Calculated properties

Zr2Al5Si [P-4m2], (101) surface
functional: r²SCAN
surface energy: 1.64 J/m²

ordered CuInSe$_{1.5}$S$_{0.5}$ [C2], (001) surface plane
functional: r²SCAN
surface energy: 0.45 J/m²